KOsONCl5 in P21/m; r2SCAN+rVV10 shifted to the HSE06 gap; direct contribution to the absorption coefficient at 589 nm: 21 per μm
NiV3(PO4)4 in Pm; r2SCAN+U shifted to the HSE06 gap; direct contribution to the absorption coefficient at 589 nm: 7.6 per μm
C30H40N2O2S4 in P-1; r2SCAN+rVV10 shifted to the HSE06 gap; direct contribution to the absorption coefficient at 589 nm: 0.00 per μm
KC3O4N3 in C2/m, No. 12; r2SCAN shifted to the HSE06 gap; direct contribution to the absorption coefficient at 589 nm: 12 per μm
Cu3(TeO3)Cl3 in P-1, No. 2; r2SCAN shifted to the HSE06 gap; direct contribution to the absorption coefficient at 589 nm: 28 per μm
Li4FeIrO6 in C2, No. 5; r2SCAN+U shifted to the HSE06 gap; direct contribution to the absorption coefficient at 589 nm: 21 per μm; ideal solar cell efficiency η (thickness L = 0.5 μm, direct absorption): 30.0 %
CsHfCl14 in P1, No. 1; r2SCAN+rVV10 shifted to the HSE06 gap; direct contribution to the absorption coefficient at 589 nm: 17 per μm
Ag5Al2F12 in C2/m, No. 12; r2SCAN shifted to the HSE06 gap; direct contribution to the absorption coefficient at 589 nm: 23 per μm